Simulation summary

Formula  Space group  Theory  Calculated electronic band gap [eV]
MoAlGe  F222  r²SCAN  0.00
Tl$_{2}$GeTeO$_{6}$  R3  an optimally tuned hybrid with spin-orbit coupling  3.97
AgCdInSe$_{3}$  C222$_{1}$  DD-RSH-CAM with spin-orbit coupling  1.40
Ga2AlTe3  C2/m  an optimally tuned hybrid with spin-orbit coupling  2.06